Calculated properties

DFT-LDA predicts that PbH₄ [I-43m] (remark: doubtful: it includes the strain energy of another functional's geometry) has a formation enthalpy of 0.41 eV atom⁻¹.